We ran r²SCAN with HSE06 band edges on vanadium (V, which isn't a vacancy) on Al's site in YAl3N4 (Cm) (an ordered alloy, on the 2a site with 4 N neighbours at a mean 1.95 Å) (remark: a charge may not be stable; this method missed its lab check) and found that its lowest stable charge state is -1 e.
We ran PBEsol on HSE06 geometries on In on Ga's site next to a vacancy of Ga in wurtzite GaN (P63mc) (charge 0, spin 3/2, about Cs symmetry, nucleus: Ga with 4 N at 1.92 to 1.94 Å, 1.94 Å from the atom with the most spin, mean of 2 alike) and found that its e²qQ/h for ⁶⁹Ga is 11.2 MHz and its net unpaired spin inside the atomic Voronoi polyhedron is -0.001 electrons.
When the etch step *WO + *F → WOF(g) (the W is an adatom, and takes F from the terrace) on W(110) + 0.9 F nm⁻² (terrace) (1.13 nm² cell) is calculated with transition-state theory on RPBE//r²SCAN+rVV10 (remark: not checked against measurements; a higher saddle may lie on the way; the products lie above the transition state; the saddle may be that of another motion), the log10(k [s⁻¹]) of the activated step at 25 °C is 10.5, the log10(k [s⁻¹]) of the activated step at 250 °C is 11.4 and the log10(k [s⁻¹]) of the activated step at 600 °C is 12.0.
When ZnSe (F-43m) with As replacing 3.12% of the Se atoms (6.9×10²⁰ cm⁻³) (periodic array of neutral dopants, at the undoped r2SCAN lattice, no spin-orbit coupling) is calculated with TASK on r²SCAN geometries (remark: not checked against measurements), the magnetic moment per dopant atom is 0.20 μB, the site-projected magnetic moment of As is 0.04 μB and the magnetic moment on the neighbours of As is 0.02 μB.
We ran ωB97X-D3(BJ) on the abstraction Hf(CH3O)4(g) + O(g) → Hf(CH3O)3(HCHO)(g) + OH(g) and found that its partial atomic charge (Hirshfeld) on Hf in product 1 is 0.89 e, its r_O–H (new bond in product 2) is 0.98 angstrom, its Mayer bond order of the new O-H bond in the second product is 0.99 and its Hirshfeld charge on O in the second product is -0.17 e.
We ran LAK on r²SCAN geometries on an In atom (bonded to 5 O; 3.45 Å from the defect) at an O vacancy (charge 0; the missing O was bonded to 3 Ga; nearest metals Ga at 1.5 Å, Ga at 1.6 Å, Ga at 2.3 Å, In at 3.5 Å and Ga at 3.7 Å) in amorphous indium-gallium oxide (1:5 In:Ga) (remark: such values missed their lab check, which had only other elements; a learned potential made the glass) and found that its ¹¹⁵In C_Q is 231 MHz.
When chromium substituting for gallium in GaP (charge 0, spin 3/2, about C3v symmetry, nucleus: Cr with 4 P at 2.36 to 2.38 Å, part of the defect and with the most spin) is calculated with DD-PBE0 on HSE06 geometries (remark: transition-metal guests' couplings missed their lab check; the orbital term is left out, and may be large), the A_iso(⁵³Cr) is 12.5 MHz and the ⁵³Cr dipolar hyperfine coupling A_dip (A∥ = A_iso + 2A_dip) is -4.19 MHz.
When oxygen vacancy near the SiO2/Si(110) interface (5.0 Å into the amorphous SiO2 from interface 1, total charge 0, reaction: Si-Si + a free H atom → Si• + H-Si, or a bridge of H) is calculated with HSE06 hybrid DFT (remark: one path at one site in one model; not checked against measurements), the energy barrier from the initial state to the transition state is 1.13 eV, the Ea,rev is 2.60 eV and the reaction energy ΔEr (EFS − EIS) is -1.47 eV.
We ran DFT (PBEsol) on polar orthorhombic (Pca21) Hf0.5Zr0.5O2 with N on 3.12% of the anion sites and compensating vacancies on 1.56% of the O sites ((111) film at -2% biaxial strain, one quasi-random Hf16Zr16O61N2 cell) (remark: not checked against measurements) and found that its mean static dielectric constant at fixed strain is 23.2, its low-frequency dielectric constant along the growth direction at constant strain is 24.5, its orientationally averaged ε∞ is 5.42, its static dielectric tensor component ε11 at fixed strain, with 1 along the long axis a is 20.3, its low-frequency dielectric constant along [010], clamped cell is 24.5 and its static dielectric constant along the polar c axis at fixed strain is 24.7.
We ran r²SCAN+rVV10//rev-vdW-DF2 on the fragmentation of surface-bound Si3H8 into SiH3SiH2 and SiH3 adsorbates on Si-terminated CoSi2(111) after preadsorption of 9.0 × 10¹⁴ Cl atoms/cm² (1.12 nm² cell) (remark: the same calculation in rev-vdW-DF2 missed its lab check on clean surfaces' barriers; the layer rearranges into a higher form than its reference, and a lower one may exist; an adsorbed state may be short-lived; the surface itself rearranges; may include a further rebuilding of the surface; only an estimate, as no saddle converged) and found that its Ea of the reverse step, with the products adsorbed apart as the reference is 2.21 eV.
We ran r²SCAN+rVV10 on a gain peak (mostly the O-H stretch of weakly hydrogen-bonded OH bonded to Si; the lower in wavenumber of 2 such) in the infrared difference spectrum (after less before, reacting groups only, field normal to the surface, 20 cm-1 line width) of the step O-MoCl4* + SiH4 → O-MoHCl3* + SiH3Cl (earlier: MoCl5 binds at O-H and loses Cl as HCl) on α-cristobalite SiO2(101) with a single-silanol density of 4.9 nm⁻² (1.6 nm² cell) (remark: not checked against measurements; noisy force constants; the product may have lower forms) and found that its IR intensity increase ΔI per cell, as one line of the same peak height is 71 km/mol.
When a hydrogen interstitial defect next to nitrogen substituting for carbon in 3C-SiC (F-43m) (3C polytype, charge 0, C2v symmetry) is calculated with HSE06 at r²SCAN's lattice, the interatomic distance d_H–Si from the defect H, averaged over 2 adjacent Si atoms is 1.702 angstrom and the interatomic distance d_N–Si from the defect N, averaged over 2 adjacent Si atoms is 1.854 angstrom.
We ran HSE06 on r²SCAN geometries on a Ga atom (bonded to 4 O; 3.85 Å from the defect) at an O vacancy (charge +2; the missing O was bonded to 3 Ga; nearest metals Ga at 1.9 Å, Ga at 2.4 Å, Ga at 2.7 Å, Ga at 3.0 Å and Ga at 3.2 Å) in Ga2O3 in the amorphous state (remark: such values missed their lab check; a learned potential made the glass) and found that its NQCC C_Q for Ga-71 is 14.7 MHz.
When gold substituting for aluminum in cubic Al3InP4 (P-43m) (an ordered alloy) is calculated with HSE06 hybrid DFT (remark: spin-orbit coupling matters here, and is left out; less sure for a partly filled d or f shell; the host's gap may be too narrow), the (+/0) level relative to the valence band maximum is 0.29 eV, the (+/0) level's depth below the conduction band minimum is 2.12 eV, the (0/-) level relative to the valence band maximum is 0.91 eV, the (0/-) level's depth below the conduction band minimum is 1.49 eV, the (-/2-) level relative to the valence band maximum is 1.42 eV and the (-/2-) level's depth below the conduction band minimum is 0.98 eV.
We ran RPBE + harmonic transition-state theory on rescaled rev-vdW-DF2 geometries and vibrations on inward diffusion of Si at the Al/Ru-terminated RuAl(110) surface (1.3 Si atoms/nm², from its most stable site on the surface to that 2.15 to 4.3 Å deep) (remark: not checked against measurements; the saddle leads to a state with a displaced host atom) and found that its rate constant at 200 °C expressed as log₁₀(k/s⁻¹) is -37.8, its rate constant at 300 °C expressed as log₁₀(k/s⁻¹) is -29.0 and its rate constant at 400 °C expressed as log₁₀(k/s⁻¹) is -22.9.
When an O atom (bonded to 1 Si at 1.59 Å and 1 Hf at 1.99 Å with an angle of 141°; 4.6 Å from the defect's centre; 1.3 Å into the amorphous SiO2 from the interface) at an O vacancy (charge -1; spin moment 1 μB; 0.6 Å into the amorphous SiO2 from the interface) in a stack of monoclinic HfO2(001) on amorphous SiO2 is calculated with r²SCAN ΔSCF on HSE06 geometries (remark: atoms' shifts narrowly missed their lab check; one small model of the interface; the mean of any spin-split line; includes this model's interface dipole), the O 1s CLS vs. the average BE in the defect-free m-HfO2 interior is -0.36 eV.
When aq. ClO⁻ oxidation of GeH2(OH)-SiH3 (Ge-Si bond, cluster model for SiGe) (3 further explicit waters, etchant at 1 mol/L, multistep oxidation) is calculated with ωB97M-V/C-PCM//B3LYP-D4 (remark: this method missed its lab check; the change with temperature is unreliable; only the oxidant's O transfer was searched, and its Cl transfer may be much faster; ωB97M-V's barriers for Ge and SiGe are far above those from measured etch rates), the log10 of the per-bond transition state theory rate in s⁻¹ at 80 °C in 1 M etchant is 5.6.
When an O atom (neighbours Ga at 1.83 Å (which has 4 O), Zn at 1.93 Å (5 O), In at 2.25 Å (6 O)) in amorphous indium gallium zinc oxide with an atomic ratio of In:Ga:Zn = 2:1:1 (defect-free, quenched sample 8, 1 eV broadening, energy scale calibrated to ZnO's measured peak) is calculated with r²SCAN with a full core hole (remark: such values missed their lab check; a learned potential made the glass), the O K-edge XANES onset energy at σ = 0.25 Mb is 531.96 eV, the spectral centroid Ec of the oxygen K-edge absorption in the range 528 to 548 eV is 538.42 eV, the O K-edge NEXAFS peak position (1st of 2) is 535.0 eV and the energy position of oxygen K-edge XANES peak 2 of 2 is 542.0 eV.
We ran r²SCAN with semicore states on an O atom (bonded to 1 Ga and 2 Zn at 1.79 to 1.91 Å) in amorphous Ga-Zn oxide (Ga:Zn = 5:1) (defect-free, quenched sample 7) (remark: such values missed their lab check; a learned potential made the glass) and found that its ¹⁷O quadrupolar coupling constant C_Q is 6.11 MHz.
We ran RPBE ΔSCF on r²SCAN+rVV10 geometries on an O atom (bonded to S) of intact adsorbed MeSO3H on bare Co(0001) surface (coverage 1.19 per nm²) (remark: its lab check passed, but had no case like this; at best metastable, as a reacted form is lower) and found that its O 1s binding energy (referenced to the Fermi level, calibrated to one measured line) is 532.22 eV.
We ran r²SCAN+rVV10 on the etch step (*Ge)3GeBr + HBr(g) → (*Ge)2GeBr2 + *GeH (HBr breaking the Ge-Ge back bond) on (111) surface of germanium with every outermost atom terminated by a single hydrogen atom (1.25 nm² cell) and found that its length of the newly formed Ge–Br bond in the product is 2.36 angstrom and its length of the newly formed Ge–H bond in the product is 1.55 angstrom.
When carbon substituting for nitrogen in AlN (charge +5, C relaxed off the site, like an interstitial beside a vacancy, no free-carrier scattering, averaged over directions) is calculated with HSE06 (partly with r²SCAN force constants) + T-matrix and Boltzmann transport (remark: the same calculation in r2SCAN missed its lab check on dopants that give free carriers; the defect's scattering is probably a little low; the force constants are rough), the lattice thermal conductivity at 300 K for a defect concentration of 1 × 10¹⁷ cm⁻³ is 338 W/m-K, the κ_lat(300 K) at a defect concentration of 1×10¹⁸ cm⁻³ is 322 W/m-K, the κph (T = 300 K, n_def = 1 × 10¹⁹ cm⁻³) is 234 W/m-K and the κ_latt(300 K) at a defect concentration of 1×10²⁰ cm⁻³ is 96.0 W/m-K.
We ran DD-r²SCAN on bismuth substituting for zirconium in m-ZrO2 (net spin 0 μB at charge +1 and 1 μB at charge 0) (remark: one charge is never the lowest (negative U); such values missed their lab check) and found that its structural relaxation energy of the q = +1 state from the atomic positions of the q = 0 state is 1.08 eV, its HR factor, q = +1, starting at the q = 0 geometry is 17, its effective mode energy in charge state +1, one-dimensional +1/0 configuration coordinate is 57 meV, its structural relaxation energy of the q = 0 state from the atomic positions of the q = +1 state is 1.18 eV, its HR factor, q = 0, starting at the q = +1 geometry is 20 and its effective mode energy in charge state 0, one-dimensional +1/0 configuration coordinate is 54 meV.
When the formation of SiH2ClSiCl3 from SiHCl3 and SiHCl via gas-phase insertion is calculated with CCSD(T)//ωB97X-D3(BJ) (remark: the same calculation in ωB97M-V missed its lab check on activation energies), the ΔH‡(298 K) relative to separated reactants on the singlet surface is 15.4 kJ mol⁻¹.
We ran RPBE//rev-vdW-DF2 on the splitting of surface-bound TiI4 into adsorbed TiI3 and one iodine adatom on the aluminum-terminated (110) face of Al3Ti precovered with 17.9 titanium atoms per square nanometer (1.4 nm² cell) (remark: the program warned about an electronic state) and found that its ETS − E(gas-phase reactant) is -4.99 eV and its ΔEa,app (covered − clean), with gas-phase reference states is -3.99 eV.
When diffusion of subsurface O toward the Ru(0001) surface (the most weakly bound atom of an adsorbed layer of 10.5 O atoms/nm² (6 per cell), with the others left on the surface, from its most stable site 2.15 to 4.3 Å deep to that up to 2.15 Å deep) is calculated with BEEF-vdW on rescaled rev-vdW-DF2 geometries (remark: not checked against measurements), the ZPE-uncorrected overall barrier is 1.18 eV.
We ran ωB97M-V/C-PCM//B3LYP-D4 on hydrolytic Si–O bond cleavage in the titanium silicate cluster SiF3-OTi(OH)3 with aqueous H3O⁺ as the acid (3 further explicit waters, etchant at 1 mol/L, associative path) (remark: this method missed its lab check; includes the metal's uptake of water; the metal may hold too few waters; forms with a further bridge, which can be much lower, were left out) and found that its Gibbs energy ΔG of the post-reactive complex relative to the reactants at infinite separation (25 °C) is 18.0 kJ mol⁻¹.
When the gas-phase dissociative ionization e⁻ + CrO2(OH)(OiPr) → CrO(OH)(OiPr)⁺ + O + 2 e⁻ is calculated with B2GP-PLYP-D3(BJ)//ωB97X-D3(BJ) (remark: not checked against measurements; the double hybrid and the other functionals disagree; spin-contaminated), the thermochemical threshold at 0 K is 15.39 eV.
When the activated complex through which NbI5 and TiCl4 exchange ligands in the gas phase to form NbClI4 and TiCl3I (singlet path, step 1 of 2) is calculated with ωB97X-D3(BJ), the Ti–I distance (bond formed in the reaction) is 3.73 angstrom and the Mayer bond index of the Ti-I bond that the reaction creates is 0.07.
We ran r²SCAN with HSE06 band edges + a polaron self-interaction correction on scandium substituting for zinc in zinc-blende ZnS (remark: this method missed its lab check on levels) and found that its no-phonon line energy for hole trapping by the defect in charge state 0 is 2.63 eV, its lattice reorganization energy λ (h⁺ capture, initial q = 0) is 0.33 eV, its mean phonon energy of the q → q + 1 hole-capture transition with q = 0 is 36 meV, its lower bound to the Huang-Rhys S factor for hole capture at a centre in charge state 0 is 9.1, its classical nonradiative hole-trapping barrier (defect charge 0 before capture) is 4.04 eV and its spectral width of the emission at T = 300 K (h⁺ capture, initial q = 0) is 0.33 eV.
We ran r2SCAN meta-GGA on an O atom (bonded to 1 Ga and 3 Zn; 3.21 Å from the defect) at an O vacancy holding two H (charge 0; as two H on metals; the missing O was bonded to 1 Ga and 3 Zn; nearest metals Ga at 1.6 Å, Zn at 2.1 Å, Zn at 2.2 Å, Zn at 3.0 Å and Zn at 3.5 Å) in amorphous gallium-zinc oxide (1:5 Ga:Zn) (remark: not checked against measurements; a learned potential made the glass; includes a lasting rearrangement of the glass; with the core hole its sign may differ) and found that its initial-state O 1s binding energy relative to the average for oxygen in the defect-free film is 0.17 eV and its O 1s binding energy shift without final-state effects, relative to the same atom in the absence of the defect is 0.04 eV.
When the reaction H2O(g) → O(surface) + H2(g) on diamond(111), with one H on each top C atom, after adsorbing 9.1 O per nm² (0.88 nm² cell) is calculated with rev-vdW-DF2//r²SCAN+rVV10 (remark: r2SCAN+rVV10 missed its lab check on metals), the avg. reaction energy, zero to current coverage is 0.60 eV.